We ran WC on SnZnNa₂Se₄ (Fmm2) (remark: doubtful: it includes the strain energy of another functional's geometry) and found that its formation enthalpy is -0.71 eV per atom.